DFT results

Crystal; Space group; System; Theory; Result
ZnCd3Se4; P-43m; -; DFT (PBEsol); E_f -0.6 eV/atom
Al4N3P; P3m1; at 6 GPa; MACE-MPA-0 (machine-learned potential); atomic volume 12 Å³/atom